Calculated properties

We ran ωB97X-D3(BJ) on gaseous HSO2⁺ (singlet, rearranged, cation of: hydridodioxosulfur) and found that its S Hirshfeld charge is 0.79 e, its lowest O Hirshfeld atomic charge is -0.05 e, its most positive oxygen Hirshfeld atomic charge is -0.04 e and its H Hirshfeld charge is 0.29 e.
When gaseous SOBr (name: bromooxosulfur) is calculated with ωB97X-D3(BJ), the S Hirshfeld charge is 0.29 e, the O Hirshfeld charge is -0.23 e, the Br Hirshfeld charge is -0.06 e, the Hirshfeld ρs(S) is 0.55, the Hirshfeld ρs(O) is 0.38 and the Hirshfeld ρs(Br) is 0.07.
We ran ωB97X-D3(BJ) on gaseous SOF3⁻ (singlet, anion of: trifluorooxosulfur) and found that its S Hirshfeld charge is 0.32 e, its O Hirshfeld charge is -0.39 e, its lowest F Hirshfeld atomic charge is -0.37 e and its most positive fluorine Hirshfeld atomic charge is -0.18 e.
When gaseous S(OH)(OEt) (name: ethoxo(hydroxo)sulfur) is calculated with ωB97X-D3(BJ), the S Hirshfeld charge is 0.12 e, the sum of Hirshfeld atomic charges over the OH ligand is -0.05 e and the Hirshfeld charge on the ethoxy ligand is -0.07 e.
When gaseous SF2Cl⁺ (singlet, cation of: chlorodifluorosulfur) is calculated with ωB97X-D3(BJ), the S Hirshfeld charge is 0.67 e, the charge on each fluorine atom by Hirshfeld partitioning is 0.04 e and the Cl Hirshfeld charge is 0.25 e.
We ran ωB97X-D3(BJ) on gaseous S(OH)2⁺ (doublet, cation of: dihydroxosulfur) and found that its S Hirshfeld charge is 0.63 e, its least positive Hirshfeld partial charge on a hydroxide ligand is 0.17 e, its maximum Hirshfeld group charge q(OH) of an individual hydroxo ligand is 0.19 e, its Hirshfeld ρs(S) is 0.66, its minimum Hirshfeld spin population on an OH ligand is 0.16 and its maximum integrated Hirshfeld spin density on one hydroxyl ligand is 0.18.
When gaseous S(OH)(OiPr) (name: hydroxo(isopropoxo)sulfur) is calculated with ωB97X-D3(BJ), the S Hirshfeld charge is 0.12 e, the sum of Hirshfeld atomic charges over the OH ligand is -0.06 e and the sum of Hirshfeld atomic charges over the isopropoxido ligand is -0.05 e.
We ran ωB97X-D3(BJ) on gaseous SO2Br2 (name: dibromodioxosulfur) and found that its S Hirshfeld charge is 0.46 e, its charge on each oxygen atom by Hirshfeld partitioning is -0.26 e and its charge on each bromine atom by Hirshfeld partitioning is 0.03 e.
When gaseous SCl⁻ (singlet, anion of: sulfur monochloride) is calculated with ωB97X-D3(BJ), the S Hirshfeld charge is -0.68 e and the Cl Hirshfeld charge is -0.32 e.
We ran ωB97X-D3(BJ) on gaseous SF2Br (name: bromodifluorosulfur) and found that its S Hirshfeld charge is 0.33 e, its charge on each fluorine atom by Hirshfeld partitioning is -0.19 e, its Br Hirshfeld charge is 0.04 e, its Hirshfeld ρs(S) is 0.65, its Hirshfeld spin density on each fluorine atom is 0.13 and its Hirshfeld ρs(Br) is 0.09.
When gaseous SH(NEt2)⁻ (doublet, in loosely held pieces, anion of: (diethylamido)hydridosulfur) is calculated with ωB97X-D3(BJ), the S Hirshfeld charge is -0.76 e and the Hirshfeld ρs(S) is 0.02.